Computed values

RPA@r2SCAN gives NbTi2AlB (space group P4/mmm) a ΔEf of -0.32 eV/atom. HSE06 predicts that LiIn2SbTe2 (space group I-4m2, No. 119) ((110) biaxial strain, ε = -0.75%) has a calculated electronic band gap of 1.10 eV. r2SCAN predicts that Al6BP7 (space group R3m) has a lowest ω_opt(Γ) (< 0 if imaginary) of 60.84 cm^-1, a Tr(κL)/3 at room temperature of 16.85 W/m·K, an in-plane (⊥ c) lattice thermal conductivity at room temperature of 16.78 W/m·K, a lattice thermal conductivity κL along c at room temperature of 16.98 W/m·K and an average lattice thermal conductivity of the isotopically pure crystal at room temperature of 16.87 W/m·K. PET-OMat-S (machine-learned potential) gives Cu3TaS2Te2 (space group Cmm2, No. 35) a polycrystalline shear modulus in the Voigt-Reuss-Hill approximation of 21.39 GPa, a Hill-averaged Young's modulus of 53.10 GPa, a Voigt-Reuss-Hill Poisson ratio ν_VRH of 0.241, a vL (polycrystal) of 3.232 km/s, a polycrystalline transverse sound velocity of 1.888 km/s and a θD from the mean sound velocity of 216.4 K. WC gives Sr2Cu3O5 (space group Cmmm) a calculated electronic band gap of 0.00 eV. SG4 gives Ta3Ir4Cu (space group Pmmm, No. 47) a ΔEf of -0.44 eV/atom. r2SCAN gives AlB2PAs2 (space group Imm2, No. 44) (+3.6% uniaxial strain parallel to [010]) a maximum first-shell bond length around aluminum of 2.466 Å and a mean transverse normal strain of -0.666 %. r2SCAN+D3(BJ) predicts that alpha-As2Te3 (space group C2/m, No. 12) (-4.5% uniaxial strain parallel to [001]) has a ΔE vs. the undeformed cell of 7.041 meV per atom and an applied uniaxial stress (σ > 0 for tension) of -1.698 GPa.